Simulation summary

Calculations on Al2WO6 (P42/mnm) (temperature: 300, mass of: Al, mass: 96.0) with Boltzmann equation in r2SCAN+U, with Al's mass set to 96 yield an average lattice thermal conductivity at 300 K (BTE, r2SCAN+U) with the atomic mass of one element changed of 14.83 W/mK, a largest eigenvalue of the κl tensor at 300 K (Peierls–Boltzmann equation, r2SCAN+U, mass of one species rescaled) of 14.98 W/mK, a κ_lat along the lowest-conductivity axis (T = 300 K, BTE, r²SCAN+U, mass of one atomic species changed) of 14.75 W/mK, a lattice thermal conductivity anisotropy ratio κ_max/κ_min at 300 K (BTE, r2SCAN+U, one element's mass changed) of 1.02, a r2SCAN+U BTE mean phonon thermal conductivity κph at 300 K with no isotope disorder and the mass of one element substituted of 14.94 W/mK and an average phonon linewidth-to-frequency ratio at 300 K from the r2SCAN+U Boltzmann transport equation with the mass of one element modified of 1.70 %.
With Boltzmann equation in r2SCAN+U+rVV10, with Ti's mass set to 91.2, we obtain for Zr2TiCl6 (P63/m) (temperature: 300, grain: 20, mass of: Ti, mass: 91.2) (remark: without scattering by spins) an average lattice thermal conductivity at 300 K (BTE, r2SCAN+U) with the atomic mass of one element changed of 11.05 W/mK, a r2SCAN+U BTE mean phonon thermal conductivity κph at 300 K with no isotope disorder and the mass of one element substituted of 11.52 W/mK and an average lattice thermal conductivity for a grain size of 20 nm at 300 K (BTE, r2SCAN+U, atomic mass of one element changed) of 3.44 W/mK.
Calculations on CrWO4 (Cmmm) (temperature: 300, mass of: Cr, mass: 184.0) with Boltzmann equation in r2SCAN+U, with Cr's mass set to 184 (remark: without scattering by spins) yield an average lattice thermal conductivity at 300 K (BTE, r2SCAN+U) with the atomic mass of one element changed of 42.57 W/mK, a largest eigenvalue of the κl tensor at 300 K (Peierls–Boltzmann equation, r2SCAN+U, mass of one species rescaled) of 60.88 W/mK, a κ_lat along the lowest-conductivity axis (T = 300 K, BTE, r²SCAN+U, mass of one atomic species changed) of 32.42 W/mK, a lattice thermal conductivity anisotropy ratio κ_max/κ_min at 300 K (BTE, r2SCAN+U, one element's mass changed) of 1.88, a r2SCAN+U BTE mean phonon thermal conductivity κph at 300 K with no isotope disorder and the mass of one element substituted of 43.45 W/mK and a κL along a at 300 K (r2SCAN+U BTE, one element's mass changed) of 34.40 W/mK.
With Boltzmann equation in r2SCAN+U, with O's mass set to 48, we obtain for delafossite CuRhO2 (R-3m) (temperature: 300, mass of: O, mass: 48.0) an average lattice thermal conductivity at 300 K (BTE, r2SCAN+U) with the atomic mass of one element changed of 42.72 W/mK, a largest eigenvalue of the κl tensor at 300 K (Peierls–Boltzmann equation, r2SCAN+U, mass of one species rescaled) of 44.12 W/mK, a κ_lat along the lowest-conductivity axis (T = 300 K, BTE, r²SCAN+U, mass of one atomic species changed) of 39.91 W/mK, a lattice thermal conductivity anisotropy ratio κ_max/κ_min at 300 K (BTE, r2SCAN+U, one element's mass changed) of 1.11, a r2SCAN+U BTE mean phonon thermal conductivity κph at 300 K with no isotope disorder and the mass of one element substituted of 43.28 W/mK and an average phonon linewidth-to-frequency ratio at 300 K from the r2SCAN+U Boltzmann transport equation with the mass of one element modified of 0.80 %.
Calculations on KFePtO4 (P21/m) (temperature: 300, mass of: Pt, mass: 55.0) with Boltzmann equation in r2SCAN+U, with Pt's mass set to 55 (remark: without scattering by spins) yield an average lattice thermal conductivity at 300 K (BTE, r2SCAN+U) with the atomic mass of one element changed of 7.39 W/mK, a largest eigenvalue of the κl tensor at 300 K (Peierls–Boltzmann equation, r2SCAN+U, mass of one species rescaled) of 11.71 W/mK, a κ_lat along the lowest-conductivity axis (T = 300 K, BTE, r²SCAN+U, mass of one atomic species changed) of 2.80 W/mK, a lattice thermal conductivity anisotropy ratio κ_max/κ_min at 300 K (BTE, r2SCAN+U, one element's mass changed) of 4.18, a r2SCAN+U BTE mean phonon thermal conductivity κph at 300 K with no isotope disorder and the mass of one element substituted of 7.44 W/mK and a κL along a at 300 K (r2SCAN+U BTE, one element's mass changed) of 7.67 W/mK.
Calculations on delafossite AgCoO2 (R-3m) (temperature: 300, mass of: Ag, mass: 300.0) with Boltzmann equation in r2SCAN+U, with Ag's mass set to 300 yield an average lattice thermal conductivity at 300 K (BTE, r2SCAN+U) with the atomic mass of one element changed of 78.70 W/mK, a largest eigenvalue of the κl tensor at 300 K (Peierls–Boltzmann equation, r2SCAN+U, mass of one species rescaled) of 99.34 W/mK, a κ_lat along the lowest-conductivity axis (T = 300 K, BTE, r²SCAN+U, mass of one atomic species changed) of 37.42 W/mK, a lattice thermal conductivity anisotropy ratio κ_max/κ_min at 300 K (BTE, r2SCAN+U, one element's mass changed) of 2.65, a r2SCAN+U BTE mean phonon thermal conductivity κph at 300 K with no isotope disorder and the mass of one element substituted of 80.11 W/mK and an average phonon linewidth-to-frequency ratio at 300 K from the r2SCAN+U Boltzmann transport equation with the mass of one element modified of 0.52 %.
With Boltzmann equation in r2SCAN+U, with Cu's mass set to 7, we obtain for Cu2Ta4O11 (C2/c) (temperature: 300, mass of: Cu, mass: 7.0) an average lattice thermal conductivity at 300 K (BTE, r2SCAN+U) with the atomic mass of one element changed of 2.51 W/mK, a r2SCAN+U BTE mean phonon thermal conductivity κph at 300 K with no isotope disorder and the mass of one element substituted of 2.51 W/mK, an average phonon linewidth-to-frequency ratio at 300 K from the r2SCAN+U Boltzmann transport equation with the mass of one element modified of 3.40 %, an interband tunnelling share of the lattice thermal conductivity at 300 K (Boltzmann equation, r²SCAN+U, modified mass for one element) of 27.00 %, a ratio of four-phonon to total scattering for heat-transporting modes at T = 300 K in an r2SCAN+U BTE calculation with the mass of one atomic species altered of 17.0 % and a mean free path Λ50 at which the normalised cumulative κ_lat reaches 0.5 (r²SCAN+U BTE, one element's mass modified, T = 300 K) of 8.4 nm.
With Boltzmann equation in r2SCAN+U, with V's mass set to 184, we obtain for Ca4VO5 (I4/m) (temperature: 300, mass of: V, mass: 184.0) (remark: without scattering by spins) an average lattice thermal conductivity at 300 K (BTE, r2SCAN+U) with the atomic mass of one element changed of 10.35 W/mK, a largest eigenvalue of the κl tensor at 300 K (Peierls–Boltzmann equation, r2SCAN+U, mass of one species rescaled) of 10.98 W/mK, a κ_lat along the lowest-conductivity axis (T = 300 K, BTE, r²SCAN+U, mass of one atomic species changed) of 10.04 W/mK, a lattice thermal conductivity anisotropy ratio κ_max/κ_min at 300 K (BTE, r2SCAN+U, one element's mass changed) of 1.09, a r2SCAN+U BTE mean phonon thermal conductivity κph at 300 K with no isotope disorder and the mass of one element substituted of 10.44 W/mK and a κL along a at 300 K (r2SCAN+U BTE, one element's mass changed) of 10.04 W/mK.
With Boltzmann equation in r2SCAN+U, with Be's mass set to 24.3, we obtain for BeCoCr4O8 (F-43m) (temperature: 300, mass of: Be, mass: 24.3) (remark: without scattering by spins) an average lattice thermal conductivity at 300 K (BTE, r2SCAN+U) with the atomic mass of one element changed of 15.62 W/mK, a largest eigenvalue of the κl tensor at 300 K (Peierls–Boltzmann equation, r2SCAN+U, mass of one species rescaled) of 15.62 W/mK, a κ_lat along the lowest-conductivity axis (T = 300 K, BTE, r²SCAN+U, mass of one atomic species changed) of 15.62 W/mK, a lattice thermal conductivity anisotropy ratio κ_max/κ_min at 300 K (BTE, r2SCAN+U, one element's mass changed) of 1.00, a r2SCAN+U BTE mean phonon thermal conductivity κph at 300 K with no isotope disorder and the mass of one element substituted of 15.73 W/mK and a κL along a at 300 K (r2SCAN+U BTE, one element's mass changed) of 15.62 W/mK.
Calculations on Mg3MnO4 (R-3m) (temperature: 300, mass of: Mn, mass: 24.3) with Boltzmann equation in r2SCAN+U, with Mn's mass set to 24.3 (remark: without scattering by spins) yield an average lattice thermal conductivity at 300 K (BTE, r2SCAN+U) with the atomic mass of one element changed of 28.72 W/mK, a largest eigenvalue of the κl tensor at 300 K (Peierls–Boltzmann equation, r2SCAN+U, mass of one species rescaled) of 29.44 W/mK, a κ_lat along the lowest-conductivity axis (T = 300 K, BTE, r²SCAN+U, mass of one atomic species changed) of 27.27 W/mK, a lattice thermal conductivity anisotropy ratio κ_max/κ_min at 300 K (BTE, r2SCAN+U, one element's mass changed) of 1.08, a r2SCAN+U BTE mean phonon thermal conductivity κph at 300 K with no isotope disorder and the mass of one element substituted of 30.45 W/mK and a κL along a at 300 K (r2SCAN+U BTE, one element's mass changed) of 29.44 W/mK.
With Boltzmann equation in r2SCAN+U, with Ta's mass set to 58.7, we obtain for Li6Mg7Ni12Ta2O27 (P-3m1) (temperature: 300, mass of: Ta, mass: 58.7) (remark: without scattering by spins) an average lattice thermal conductivity at 300 K (BTE, r2SCAN+U) with the atomic mass of one element changed of 8.56 W/mK, a largest eigenvalue of the κl tensor at 300 K (Peierls–Boltzmann equation, r2SCAN+U, mass of one species rescaled) of 9.26 W/mK, a κ_lat along the lowest-conductivity axis (T = 300 K, BTE, r²SCAN+U, mass of one atomic species changed) of 8.21 W/mK, a lattice thermal conductivity anisotropy ratio κ_max/κ_min at 300 K (BTE, r2SCAN+U, one element's mass changed) of 1.13, a r2SCAN+U BTE mean phonon thermal conductivity κph at 300 K with no isotope disorder and the mass of one element substituted of 8.82 W/mK and a κL along a at 300 K (r2SCAN+U BTE, one element's mass changed) of 8.21 W/mK.
With Boltzmann equation in r2SCAN+U, with Cd's mass set to 54.9, we obtain for CdMn7In16O32 (P-43m) (temperature: 300, grain: 50, mass of: Cd, mass: 54.9) (remark: without scattering by spins) an average lattice thermal conductivity at 300 K (BTE, r2SCAN+U) with the atomic mass of one element changed of 18.97 W/mK, a largest eigenvalue of the κl tensor at 300 K (Peierls–Boltzmann equation, r2SCAN+U, mass of one species rescaled) of 18.97 W/mK, a κ_lat along the lowest-conductivity axis (T = 300 K, BTE, r²SCAN+U, mass of one atomic species changed) of 18.97 W/mK, a lattice thermal conductivity anisotropy ratio κ_max/κ_min at 300 K (BTE, r2SCAN+U, one element's mass changed) of 1.00, a r2SCAN+U BTE mean phonon thermal conductivity κph at 300 K with no isotope disorder and the mass of one element substituted of 18.99 W/mK and a κL along a at 300 K (r2SCAN+U BTE, one element's mass changed) of 18.97 W/mK.
Calculations on CuPdO2 (Pmna) (temperature: 300, mass of: O, mass: 48.0) with Boltzmann equation in r2SCAN+U, with O's mass set to 48 (remark: without scattering by spins) yield an average lattice thermal conductivity at 300 K (BTE, r2SCAN+U) with the atomic mass of one element changed of 37.74 W/mK, a largest eigenvalue of the κl tensor at 300 K (Peierls–Boltzmann equation, r2SCAN+U, mass of one species rescaled) of 41.08 W/mK, a κ_lat along the lowest-conductivity axis (T = 300 K, BTE, r²SCAN+U, mass of one atomic species changed) of 34.31 W/mK, a lattice thermal conductivity anisotropy ratio κ_max/κ_min at 300 K (BTE, r2SCAN+U, one element's mass changed) of 1.20, a r2SCAN+U BTE mean phonon thermal conductivity κph at 300 K with no isotope disorder and the mass of one element substituted of 38.74 W/mK and a κL along a at 300 K (r2SCAN+U BTE, one element's mass changed) of 34.31 W/mK.